Computed values

Task: estimate the DFT (r2SCAN) result for Li2MnPoO6 in Pnn2.
Answer: E_f -1.59 eV per atom

Task: estimate the DFT (r2SCAN) result for intermetallic HfCuGa5 in P4/mmm.
Answer: optical absorption per unit volume of a small spherical particle in water between 400 and 700 nm 11 μm²/μm³ and optical absorption per unit volume of a small spherical particle in water between 700 and 1350 nm 3.2 μm²/μm³